[r2SCAN+rVV10] film of hexagonal ScB2(0001) on hexagonal Ru(0001): work of separation = 5.69 J/m^2, closest atomic contact across the interface = 2.24 angstrom, work function of ScB2 minus that of Ru = 0.599 eV
[r2SCAN+rVV10 with HSE06 band edges] hexagonal Dy(10-10) on a cubic CaS(100) substrate (remark: this method failed a lab check: a barrier's change between two metals on one substrate; 4f levels left out): φ_Bn = 0.246 eV, φ_Bp = 3.15 eV
[r2SCAN+rVV10 with HSE06 band edges] C2/c CaAl4O7(100) on P42/mnm GeO2(101): valence band lineup (CaAl4O7 measured from GeO2) = 0.267 eV, conduction band lineup (CaAl4O7 measured from GeO2) = 2.40 eV
[r2SCAN+rVV10] Ag(111)–fluorite-structured PbF2(110) interface: equilibrium interfacial distance d_0 = 2.79 angstrom
[r2SCAN+rVV10 with HSE06 band edges] 1L-HfSe2/1L-Mo0.75W0.25Te2 (remark: this method failed a lab check: barrier for holes): valence band lineup (Mo0.75W0.25Te2 measured from HfSe2) = 0.797 eV
[r2SCAN+rVV10 with HSE06 band edges] cubic Cu3VS4(110) on a cubic Si(110) substrate, coincidence cell 2: valence band lineup (Cu3VS4 measured from Si) = -0.812 eV, conduction band lineup (Cu3VS4 measured from Si) = 0.0738 eV
[r2SCAN+rVV10] film of α-Al(111) on rhombohedral ZnPtF6(01-12): closest atomic contact across the interface = 1.85 angstrom, interface dipole = -2.42 eV
[DFT (r2SCAN)] CaNi2P2 (I4/mmm): crystallographic density D_x = 5.17 g/cc, energy above the convex hull of competing phases = -43 meV per atom, E_coh = 4.56 eV atom⁻¹, density of states at the Fermi level = 0.41 per eV per atom